Relaxed structures from a DFT study of these cases:
- a parallel bilayer of GaS in AbbA BccB stacking; at +2% biaxial strain, sites lettered from the bottom, anions in capitals
- a parallel bilayer of GaS midway between AbbA BccB and AbbA CaaC stacking; at +2% biaxial strain, sites lettered from the bottom, anions in capitals
- a parallel bilayer of GaS in AbbA AbbA stacking; at +2% biaxial strain, sites lettered from the bottom, anions in capitals
- a parallel bilayer of GaS sliding from AbbA BccB to AbbA CaaC stacking; at +2% biaxial strain, sites lettered from the bottom, anions in capitals
- a parallel bilayer of GaS with its upper layer shifted 1/6 of the cell's long diagonal from AbbA AbbA stacking; at +2% biaxial strain, sites lettered from the bottom, anions in capitals
- a parallel bilayer of GaS with its upper layer shifted 5/12 of the cell's long diagonal from AbbA AbbA stacking; at +2% biaxial strain, sites lettered from the bottom, anions in capitals

They can include metastable forms, forms that only their symmetry keeps from distorting, and reference structures, such as a clean host or a free molecule. Many lattices were held, and may come from another functional.

A free-standing sheet (2 Ga and 2 S atoms), relaxed in r2SCAN+rVV10:
4
Lattice="3.1592 -1.8239 0 3.1592 1.8239 0 0 0 19" pbc="T T F"
S 0 0 7.237
Ga 2.106 0 8.28
Ga 2.106 0 10.72
S 0 0 11.763

A free-standing sheet (4 Ga and 4 S atoms), relaxed in r2SCAN+rVV10:
8
Lattice="3.1592 -1.8239 0 3.1592 1.8239 0 0 0 27" pbc="T T F"
S 0 0 7.061
Ga 2.106 0 8.104
Ga 2.106 0 10.543
S 0 0 11.586
S 0 0 15.414
Ga 2.106 0 16.457
Ga 2.106 0 18.896
S 0 0 19.939

A free-standing sheet (4 Ga and 4 S atoms), relaxed in r2SCAN+rVV10 with the layers' lateral shift held:
8
Lattice="3.1592 -1.8239 0 3.1592 1.8239 0 0 0 27" pbc="T T F"
S 0.011 0 7.202
Ga 2.116 0 8.245
Ga 2.097 0 10.685
S 6.306 0 11.727
S 1.065 0 15.273
Ga 3.167 0 16.315
Ga 3.149 0 18.755
S 1.043 0 19.798

A free-standing sheet (4 Ga and 4 S atoms), relaxed in r2SCAN+rVV10:
8
Lattice="3.1592 -1.8239 0 3.1592 1.8239 0 0 0 27" pbc="T T F"
S 0 0 7.392
Ga 2.106 0 8.435
Ga 2.106 0 10.874
S 0 0 11.916
S 2.106 0 15.084
Ga 4.212 0 16.126
Ga 4.212 0 18.565
S 2.106 0 19.608

A free-standing sheet (4 Ga and 4 S atoms), relaxed in r2SCAN+rVV10 with the layers' lateral shift held:
8
Lattice="3.1592 -1.8239 0 3.1592 1.8239 0 0 0 27" pbc="T T F"
S 6.313 0 7.359
Ga 2.101 0 8.402
Ga 2.111 0 10.841
S 0.005 0 11.883
S 2.628 0 15.117
Ga 4.738 0 16.159
Ga 4.741 0 18.598
S 2.636 0 19.641

A free-standing sheet (4 Ga and 4 S atoms), relaxed in r2SCAN+rVV10 with the layers' lateral shift held:
8
Lattice="3.1592 -1.8239 0 3.1592 1.8239 0 0 0 27" pbc="T T F"
S 6.317 0 7.336
Ga 2.105 0 8.378
Ga 2.109 0 10.818
S 0 0 11.86
S 3.16 0 15.14
Ga 5.268 0 16.182
Ga 5.264 0 18.622
S 3.158 0 19.664

A free-standing sheet (2 Ga and 2 S atoms), relaxed in r2SCAN+rVV10:
4
Lattice="3.1371 -1.8239 0 3.1371 1.8239 0 0 0 19" pbc="T T F"
S 6.272 0 7.231
Ga 2.093 0 8.28
Ga 2.093 0 10.72
S 6.272 0 11.769

A free-standing sheet (2 Ga and 2 S atoms), relaxed in r2SCAN+rVV10:
4
Lattice="3.1813 -1.8239 0 3.1813 1.8239 0 0 0 19" pbc="T T F"
S 0.002 0 7.243
Ga 2.119 0 8.28
Ga 2.119 0 10.72
S 0.002 0 11.757

A free-standing sheet (2 Ga and 2 S atoms), relaxed in rev-vdW-DF2:
4
Lattice="3.1804 -1.8362 0 3.1804 1.8362 0 0 0 19" pbc="T T F"
S 0 0 7.212
Ga 2.12 0 8.272
Ga 2.12 0 10.728
S 0 0 11.788

A free-standing sheet (4 Ga and 4 S atoms), relaxed in rev-vdW-DF2:
8
Lattice="3.1804 -1.8362 0 3.1804 1.8362 0 0 0 27" pbc="T T F"
S 0 0 7.051
Ga 2.12 0 8.111
Ga 2.12 0 10.567
S 0 0 11.628
S 0 0 15.372
Ga 2.12 0 16.433
Ga 2.12 0 18.889
S 0 0 19.949

A free-standing sheet (4 Ga and 4 S atoms), relaxed in rev-vdW-DF2 with the layers' lateral shift held:
8
Lattice="3.1804 -1.8362 0 3.1804 1.8362 0 0 0 27" pbc="T T F"
S 0.012 0 7.184
Ga 2.132 0 8.244
Ga 2.11 0 10.7
S 6.347 0 11.761
S 1.074 0 15.239
Ga 3.189 0 16.3
Ga 3.17 0 18.756
S 1.049 0 19.816

A free-standing sheet (4 Ga and 4 S atoms), relaxed in rev-vdW-DF2:
8
Lattice="3.1804 -1.8362 0 3.1804 1.8362 0 0 0 27" pbc="T T F"
S 0 0 7.376
Ga 2.12 0 8.436
Ga 2.12 0 10.892
S 0 0 11.952
S 2.12 0 15.048
Ga 4.241 0 16.108
Ga 4.241 0 18.564
S 2.12 0 19.624

A free-standing sheet (4 Ga and 4 S atoms), relaxed in rev-vdW-DF2 with the layers' lateral shift held:
8
Lattice="3.1804 -1.8362 0 3.1804 1.8362 0 0 0 27" pbc="T T F"
S 6.354 0 7.344
Ga 2.113 0 8.403
Ga 2.127 0 10.86
S 0.007 0 11.92
S 2.644 0 15.081
Ga 4.769 0 16.14
Ga 4.774 0 18.597
S 2.654 0 19.656

A free-standing sheet (4 Ga and 4 S atoms), relaxed in rev-vdW-DF2 with the layers' lateral shift held:
8
Lattice="3.1804 -1.8362 0 3.1804 1.8362 0 0 0 27" pbc="T T F"
S 6.359 0 7.315
Ga 2.118 0 8.375
Ga 2.123 0 10.831
S 0.001 0 11.891
S 3.181 0 15.109
Ga 5.304 0 16.169
Ga 5.299 0 18.625
S 3.179 0 19.685

A free-standing sheet (2 Ga and 2 S atoms), relaxed in rev-vdW-DF2:
4
Lattice="3.1581 -1.8362 0 3.1581 1.8362 0 0 0 19" pbc="T T F"
S 6.314 0 7.206
Ga 2.107 0 8.272
Ga 2.107 0 10.728
S 6.314 0 11.794

A free-standing sheet (2 Ga and 2 S atoms), relaxed in rev-vdW-DF2:
4
Lattice="3.2027 -1.8362 0 3.2027 1.8362 0 0 0 19" pbc="T T F"
S 0.002 0 7.218
Ga 2.133 0 8.272
Ga 2.133 0 10.728
S 0.002 0 11.782

A free-standing sheet (2 Ga and 2 S atoms), relaxed in optB86b-vdW:
4
Lattice="3.1729 -1.8319 0 3.1729 1.8319 0 0 0 19" pbc="T T F"
S 0 0 7.212
Ga 2.115 0 8.274
Ga 2.115 0 10.726
S 0 0 11.788

A free-standing sheet (4 Ga and 4 S atoms), relaxed in optB86b-vdW:
8
Lattice="3.1729 -1.8319 0 3.1729 1.8319 0 0 0 27" pbc="T T F"
S 0 0 7.056
Ga 2.115 0 8.119
Ga 2.115 0 10.57
S 0 0 11.635
S 0 0 15.365
Ga 2.115 0 16.43
Ga 2.115 0 18.881
S 0 0 19.944

A free-standing sheet (4 Ga and 4 S atoms), relaxed in optB86b-vdW with the layers' lateral shift held:
8
Lattice="3.1729 -1.8319 0 3.1729 1.8319 0 0 0 27" pbc="T T F"
S 0.014 0 7.191
Ga 2.129 0 8.253
Ga 2.103 0 10.705
S 6.33 0 11.768
S 1.073 0 15.232
Ga 3.183 0 16.295
Ga 3.161 0 18.747
S 1.045 0 19.809

A free-standing sheet (4 Ga and 4 S atoms), relaxed in optB86b-vdW:
8
Lattice="3.1729 -1.8319 0 3.1729 1.8319 0 0 0 27" pbc="T T F"
S 0 0 7.376
Ga 2.115 0 8.438
Ga 2.115 0 10.89
S 0 0 11.953
S 2.115 0 15.048
Ga 4.231 0 16.11
Ga 4.231 0 18.562
S 2.115 0 19.624

A free-standing sheet (4 Ga and 4 S atoms), relaxed in optB86b-vdW with the layers' lateral shift held:
8
Lattice="3.1729 -1.8319 0 3.1729 1.8319 0 0 0 27" pbc="T T F"
S 6.339 0 7.343
Ga 2.108 0 8.406
Ga 2.122 0 10.858
S 0.007 0 11.92
S 2.638 0 15.08
Ga 4.757 0 16.142
Ga 4.763 0 18.594
S 2.648 0 19.656

A free-standing sheet (4 Ga and 4 S atoms), relaxed in optB86b-vdW with the layers' lateral shift held:
8
Lattice="3.1729 -1.8319 0 3.1729 1.8319 0 0 0 27" pbc="T T F"
S 6.344 0 7.319
Ga 2.113 0 8.381
Ga 2.119 0 10.833
S 0.001 0 11.896
S 3.174 0 15.104
Ga 5.292 0 16.167
Ga 5.286 0 18.619
S 3.171 0 19.681

A free-standing sheet (2 Ga and 2 S atoms), relaxed in optB86b-vdW:
4
Lattice="3.1507 -1.8319 0 3.1507 1.8319 0 0 0 19" pbc="T T F"
S 6.299 0 7.206
Ga 2.102 0 8.274
Ga 2.102 0 10.726
S 6.299 0 11.794

A free-standing sheet (2 Ga and 2 S atoms), relaxed in optB86b-vdW:
4
Lattice="3.1951 -1.8319 0 3.1951 1.8319 0 0 0 19" pbc="T T F"
S 0.002 0 7.218
Ga 2.128 0 8.274
Ga 2.128 0 10.726
S 0.002 0 11.782

A free-standing sheet (2 Ga and 2 S atoms), relaxed in LDA:
4
Lattice="3.1202 -1.8014 0 3.1202 1.8014 0 0 0 19" pbc="T T F"
S 0 0 7.246
Ga 2.08 0 8.294
Ga 2.08 0 10.706
S 0 0 11.754

A free-standing sheet (4 Ga and 4 S atoms), relaxed in LDA:
8
Lattice="3.1202 -1.8014 0 3.1202 1.8014 0 0 0 27" pbc="T T F"
S 0 0 7.127
Ga 2.08 0 8.175
Ga 2.08 0 10.586
S 0 0 11.636
S 0 0 15.364
Ga 2.08 0 16.414
Ga 2.08 0 18.825
S 0 0 19.873

A free-standing sheet (4 Ga and 4 S atoms), relaxed in LDA with the layers' lateral shift held:
8
Lattice="3.1202 -1.8014 0 3.1202 1.8014 0 0 0 27" pbc="T T F"
S 0.009 0 7.275
Ga 2.089 0 8.323
Ga 2.072 0 10.734
S 6.23 0 11.784
S 1.05 0 15.216
Ga 3.127 0 16.266
Ga 3.112 0 18.677
S 1.032 0 19.725

A free-standing sheet (4 Ga and 4 S atoms), relaxed in LDA:
8
Lattice="3.1202 -1.8014 0 3.1202 1.8014 0 0 0 27" pbc="T T F"
S 0 0 7.501
Ga 2.08 0 8.549
Ga 2.08 0 10.961
S 0 0 12.011
S 2.08 0 14.99
Ga 4.16 0 16.039
Ga 4.16 0 18.451
S 2.08 0 19.499

A free-standing sheet (4 Ga and 4 S atoms), relaxed in LDA with the layers' lateral shift held:
8
Lattice="3.1202 -1.8014 0 3.1202 1.8014 0 0 0 27" pbc="T T F"
S 6.234 0 7.465
Ga 2.073 0 8.514
Ga 2.087 0 10.925
S 0.007 0 11.974
S 2.595 0 15.026
Ga 4.679 0 16.075
Ga 4.684 0 18.486
S 2.604 0 19.535

A free-standing sheet (4 Ga and 4 S atoms), relaxed in LDA with the layers' lateral shift held:
8
Lattice="3.1202 -1.8014 0 3.1202 1.8014 0 0 0 27" pbc="T T F"
S 6.238 0 7.429
Ga 2.078 0 8.477
Ga 2.083 0 10.889
S 0.001 0 11.938
S 3.121 0 15.062
Ga 5.204 0 16.111
Ga 5.198 0 18.523
S 3.118 0 19.571

A free-standing sheet (2 Ga and 2 S atoms), relaxed in LDA:
4
Lattice="3.0984 -1.8014 0 3.0984 1.8014 0 0 0 19" pbc="T T F"
S 6.195 0 7.24
Ga 2.068 0 8.295
Ga 2.068 0 10.705
S 6.195 0 11.76

A free-standing sheet (2 Ga and 2 S atoms), relaxed in LDA:
4
Lattice="3.142 -1.8014 0 3.142 1.8014 0 0 0 19" pbc="T T F"
S 0.002 0 7.252
Ga 2.093 0 8.294
Ga 2.093 0 10.706
S 0.002 0 11.748

A free-standing sheet (4 Ga and 4 S atoms), relaxed in r2SCAN+rVV10 with the layers' lateral shift held:
8
Lattice="3.1592 -1.8239 0 3.1592 1.8239 0 0 0 27" pbc="T T F"
S 3.158 1.813 7.277
Ga 2.105 -0.011 8.32
Ga 2.108 0.009 10.76
S 3.159 -1.811 11.802
S 3.159 0.443 15.198
Ga 5.267 0.447 16.24
Ga 5.265 0.467 18.68
S 3.158 0.467 19.723
